Computed values

monoclinic KCrF$_3$
functional: r2SCAN+U
⟨V$_{Bader}$⟩(K): 18.7 Å^3
⟨V$_{Bader}$⟩(Cr): 10.2 Å^3
⟨V$_{Bader}$⟩(F): 14.6 Å^3

Sr$_2$Ni$_2$Ge (C2/c)
functional: r²SCAN
⟨V$_{Bader}$⟩(Sr): 20.0 Å^3
⟨V$_{Bader}$⟩(Ni): 21.8 Å^3
⟨V$_{Bader}$⟩(Ge): 26.1 Å^3

Rb2WBr4Cl2 (C2/m)
functional: r2SCAN+U+rVV10
⟨V$_{Bader}$⟩(Rb): 28.1 Å^3
⟨V$_{Bader}$⟩(W): 13.8 Å^3
⟨V$_{Bader}$⟩(Br): 36.1 Å^3
⟨V$_{Bader}$⟩(Cl): 30.1 Å^3

BaPbAl$_4$O$_8$ (Imm2)
functional: r²SCAN
⟨V$_{Bader}$⟩(Ba): 25.7 Å^3
⟨V$_{Bader}$⟩(Pb): 20.7 Å^3
⟨V$_{Bader}$⟩(Al): 3.5 Å^3
⟨V$_{Bader}$⟩(O): 17.0 Å^3

In$_6$Ga$_5$Sn (C2/m)
functional: r²SCAN
⟨V$_{Bader}$⟩(In): 24.3 Å^3
⟨V$_{Bader}$⟩(Ga): 21.4 Å^3
⟨V$_{Bader}$⟩(Sn): 29.0 Å^3

Sr$_5$Mg$_4$Al (P4/mmm)
functional: r²SCAN
⟨V$_{Bader}$⟩(Sr): 24.8 Å^3
⟨V$_{Bader}$⟩(Mg): 46.5 Å^3
⟨V$_{Bader}$⟩(Al): 46.1 Å^3

MgZn$_2$Cl$_6$ (Ibam)
functional: r2SCAN+rVV10
⟨V$_{Bader}$⟩(Mg): 6.1 Å^3
⟨V$_{Bader}$⟩(Zn): 12.3 Å^3
⟨V$_{Bader}$⟩(Cl): 33.7 Å^3

Sc$_5$Ga$_2$Te (I4/mcm)
functional: r²SCAN
⟨V$_{Bader}$⟩(Sc): 14.4 Å^3
⟨V$_{Bader}$⟩(Ga): 29.7 Å^3
⟨V$_{Bader}$⟩(Te): 38.4 Å^3

KLiIrBr$_6$ (P-31c)
functional: r2SCAN+rVV10
⟨V$_{Bader}$⟩(K): 21.9 Å^3
⟨V$_{Bader}$⟩(Li): 3.7 Å^3
⟨V$_{Bader}$⟩(Ir): 15.9 Å^3
⟨V$_{Bader}$⟩(Br): 37.4 Å^3

NaBaRhH$_6$ (F-43m)
functional: r²SCAN
⟨V$_{Bader}$⟩(Na): 10.5 Å^3
⟨V$_{Bader}$⟩(Ba): 26.0 Å^3
⟨V$_{Bader}$⟩(Rh): 17.9 Å^3
⟨V$_{Bader}$⟩(H): 10.5 Å^3

Y6CuSe5 (C2/m)
functional: r²SCAN
⟨V$_{Bader}$⟩(Y): 16.3 Å^3
⟨V$_{Bader}$⟩(Cu): 31.6 Å^3
⟨V$_{Bader}$⟩(Se): 31.9 Å^3

Co$_3$Si (Fm-3m)
functional: r²SCAN
⟨V$_{Bader}$⟩(Co): 10.5 Å^3
⟨V$_{Bader}$⟩(Si): 11.2 Å^3

La2ScRh4P3 (P-4m2)
functional: r²SCAN
⟨V$_{Bader}$⟩(La): 19.9 Å^3
⟨V$_{Bader}$⟩(Sc): 10.7 Å^3
⟨V$_{Bader}$⟩(Rh): 18.5 Å^3
⟨V$_{Bader}$⟩(P): 17.5 Å^3

C$_4$H$_9$Cl$_2$N$_3$Pt (C2/c)
functional: r2SCAN+rVV10
⟨V$_{Bader}$⟩(Pt): 22.4 Å^3
⟨V$_{Bader}$⟩(C): 8.0 Å^3
⟨V$_{Bader}$⟩(N): 13.6 Å^3
⟨V$_{Bader}$⟩(H): 5.2 Å^3
⟨V$_{Bader}$⟩(Cl): 30.0 Å^3

Ga2TeSeS (Cc)
functional: r2SCAN+rVV10
⟨V$_{Bader}$⟩(Ga): 15.1 Å^3
⟨V$_{Bader}$⟩(Te): 36.9 Å^3
⟨V$_{Bader}$⟩(Se): 32.1 Å^3
⟨V$_{Bader}$⟩(S): 31.2 Å^3

Mg$_6$RhBi$_2$ (Immm)
functional: r2SCAN+rVV10
⟨V$_{Bader}$⟩(Mg): 8.5 Å^3
⟨V$_{Bader}$⟩(Rh): 58.2 Å^3
⟨V$_{Bader}$⟩(Bi): 57.8 Å^3

Zr$_2$NbIn (P4/mmm)
functional: r²SCAN
⟨V$_{Bader}$⟩(Zr): 17.6 Å^3
⟨V$_{Bader}$⟩(Nb): 23.3 Å^3
⟨V$_{Bader}$⟩(In): 25.8 Å^3

Ca$_2$MgAgN (P4/mmm)
functional: r²SCAN
⟨V$_{Bader}$⟩(Ca): 14.2 Å^3
⟨V$_{Bader}$⟩(Mg): 8.4 Å^3
⟨V$_{Bader}$⟩(Ag): 43.6 Å^3
⟨V$_{Bader}$⟩(N): 21.6 Å^3

Sn$_5$Se$_6$ (C2/m)
functional: r2SCAN+rVV10
⟨V$_{Bader}$⟩(Sn): 21.8 Å^3
⟨V$_{Bader}$⟩(Se): 31.4 Å^3

VPt2Al4 (R-3m)
functional: r²SCAN
⟨V$_{Bader}$⟩(V): 11.7 Å^3
⟨V$_{Bader}$⟩(Pt): 34.8 Å^3
⟨V$_{Bader}$⟩(Al): 6.7 Å^3

CoIr5 (C2/m)
functional: r²SCAN
⟨V$_{Bader}$⟩(Co): 9.7 Å^3
⟨V$_{Bader}$⟩(Ir): 14.6 Å^3

WRu$_5$Ga$_4$ (P4/mmm)
functional: r²SCAN
⟨V$_{Bader}$⟩(W): 13.5 Å^3
⟨V$_{Bader}$⟩(Ru): 16.1 Å^3
⟨V$_{Bader}$⟩(Ga): 10.9 Å^3

Ca$_8$PtZn$_2$ (Cm)
functional: r²SCAN
⟨V$_{Bader}$⟩(Ca): 22.0 Å^3
⟨V$_{Bader}$⟩(Pt): 64.0 Å^3
⟨V$_{Bader}$⟩(Zn): 60.9 Å^3

La$_2$InSn (Imma)
functional: r²SCAN
⟨V$_{Bader}$⟩(La): 25.9 Å^3
⟨V$_{Bader}$⟩(In): 32.6 Å^3
⟨V$_{Bader}$⟩(Sn): 36.4 Å^3

FeWCl$_5$ (C2/c)
functional: r2SCAN+U+rVV10
⟨V$_{Bader}$⟩(Fe): 10.9 Å^3
⟨V$_{Bader}$⟩(W): 14.6 Å^3
⟨V$_{Bader}$⟩(Cl): 27.4 Å^3

Y$_{12}$Ni$_6$Pd (Im-3)
functional: r²SCAN
⟨V$_{Bader}$⟩(Y): 20.0 Å^3
⟨V$_{Bader}$⟩(Ni): 25.4 Å^3
⟨V$_{Bader}$⟩(Pd): 42.2 Å^3

Y$_3$Te$_2$S (I4/mmm)
functional: r2SCAN+rVV10
⟨V$_{Bader}$⟩(Y): 17.0 Å^3
⟨V$_{Bader}$⟩(Te): 39.1 Å^3
⟨V$_{Bader}$⟩(S): 29.9 Å^3

BaPbGeS$_4$ (P2$_1$/m)
functional: r2SCAN+rVV10
⟨V$_{Bader}$⟩(Ba): 26.9 Å^3
⟨V$_{Bader}$⟩(Pb): 24.1 Å^3
⟨V$_{Bader}$⟩(Ge): 12.0 Å^3
⟨V$_{Bader}$⟩(S): 30.0 Å^3

Rb2KMnO4 (Imm2)
functional: r2SCAN+U
⟨V$_{Bader}$⟩(Rb): 27.7 Å^3
⟨V$_{Bader}$⟩(K): 21.9 Å^3
⟨V$_{Bader}$⟩(Mn): 7.9 Å^3
⟨V$_{Bader}$⟩(O): 18.7 Å^3

C10H8I3InO2 (P-1)
functional: r2SCAN+rVV10
⟨V$_{Bader}$⟩(In): 20.2 Å^3
⟨V$_{Bader}$⟩(H): 6.7 Å^3
⟨V$_{Bader}$⟩(C): 10.2 Å^3
⟨V$_{Bader}$⟩(O): 13.5 Å^3
⟨V$_{Bader}$⟩(I): 54.8 Å^3

Y$_2$Nb$_2$C$_3$ (C2/m)
functional: r²SCAN
⟨V$_{Bader}$⟩(Y): 14.6 Å^3
⟨V$_{Bader}$⟩(Nb): 17.3 Å^3
⟨V$_{Bader}$⟩(C): 15.4 Å^3

Pd$_3$Pb$_2$Te$_2$ (Pmmn)
functional: r²SCAN
⟨V$_{Bader}$⟩(Pd): 19.1 Å^3
⟨V$_{Bader}$⟩(Pb): 25.8 Å^3
⟨V$_{Bader}$⟩(Te): 31.2 Å^3